wurtzite ZnO with Mg on 16.7% of the cation sites, (0001) film at -3% biaxial strain, one quasi-random Zn40Mg8O48 cell by LDA (remark: not checked against measurements) → kt² 4.5 %
low-density non-crystalline InGaZnO₄ (mass density 5.53 g/cm³), O atom (bonded to 1 In, 1 Ga and 2 Zn; 3.13 Å from the defect) at an O vacancy (charge +2; the missing O was bonded to 3 In and 1 Zn; nearest metals In at 2.2 Å, In at 2.4 Å, In at 2.8 Å, In at 3.3 Å and Zn at 3.5 Å) by LAK on r2SCAN geometries (remark: such values missed their lab check; a learned potential made the glass; includes a lasting rearrangement of the glass) → NQCC C_Q for ¹⁷O 3.95 MHz
AlN with 16.7% cation-site Lu doping in the layered-hexagonal (h-BN-type) phase, layers held planar, wz (0001) in-plane lattice, ε_∥ = +1%, 1 SQS, Al₄₀Lu₈N₄₈ by GGA-PBEsol (remark: not checked against measurements) → energy difference from the wurtzite film, E − E_film(wurtzite) 273.2 meV per formula unit
aqueous Ge-Si oxidation by CH3CO3H (SiGe cluster model: GeF₃-SiH₃), 3 additional explicit water molecules, 1 M etchant, stepwise oxidation, alternative to the lowest pathway found by PBE0-D3(BJ)/SMD//B3LYP-D4 (remark: this method missed its lab check; rough, as a constrained structure stands in for a saddle; ωB97M-V's barriers for Ge and SiGe are far above those from measured etch rates) → largest free energy barrier at 25 °C measured from the reactants or any preceding minimum 53.7 kJ/mol
Al7BN8 (Cm), interstitial Cl, an ordered alloy, with the pure elements as reservoirs by HSE06 (remark: a lower state may be missing; not checked against measurements) → defect formation energy ΔH_D,q (q = -1, E_F = E_V) 6.25 eV
gaseous ZnMe(iBu), name: isobutyl(methyl)zinc by ωB97M-V without VV10//ωB97X-D3(BJ) → μ_tot 0.43 D
bare Ir(111) surface, O atom (in C4CrO4; bonded to C; O-C 1.17 Å) of reacted Cr(CO)6 (split into C4CrO4 (on Ir) and 2 × CO (on Ir)), coverage 0.98 × 10¹⁴ cm⁻² by PBEsol ΔSCF on r2SCAN+rVV10 geometries (remark: its lab check passed, but had no case like this; other products may be lower) → E_B(O 1s) (E_F = 0, calibrated to one experimental line) 530.84 eV
wurtzite zinc(II) oxide (P6₃mc), Cu_Zn–Va_O center, ground-state structure at each charge state q by DD-r2SCAN (remark: not checked against measurements) → P_min (q = +2, E_F at VBM), lowest principal value of the elastic dipole tensor P_ij (P > 0 for expansion) 8.6 eV, P_2 (principal elastic dipole components ordered P_1 ≤ P_2 ≤ P_3, positive = expansive), q = +2, E_F = E_VBM 14.1 eV, largest principal elastic dipole component, q = +2, Fermi level referenced to and set at the VBM (positive sign for lattice dilation) 15.9 eV
gaseous RuO2F⁺, triplet, cation of: fluorodioxoruthenium by ωB97X-D3(BJ) (remark: a ground state's spin is unsure) → E_ZPE 0.202 eV
gaseous SnCl2(OiPr)⁺, singlet, cation of: dichloro(isopropoxo)tin by ωB97X-D3(BJ) (remark: the ion is at best metastable) → E_ZPE 2.755 eV
a-In–Ga–Zn–O with cation ratio In:Ga:Zn = 4:2:3, O atom (bonded to 2 In and 2 Zn; to 2 In and 1 Zn without the defect; 2.73 Å from the defect) at interstitial H (charge -1; as H on metal; nearest metals Zn at 1.6 Å, In at 1.9 Å, In at 2.4 Å, In at 3.1 Å and In at 3.2 Å) by LAK on r2SCAN geometries (remark: such values missed their lab check; a learned potential made the glass; usually not the lowest form at this charge; includes a lasting rearrangement of the glass) → NQCC C_Q for ¹⁷O 1.82 MHz
3-atom Pd cluster on CH₃-covered Si(111) with full coverage of one CH₃ on each top-layer Si atom, putative global minimum, unreacted with the surface by GGA-PBEsol (remark: the same calculation in r2SCAN+rVV10 missed its lab check; may include a change of the surface itself; an atom lies within the surface; includes the cost of raising sunken adatoms to the surface; rests on an intact structure that is metastable against reacting with the surface) → energy released per atom when isolated adatoms aggregate into the cluster (positive if exothermic) -1.76 eV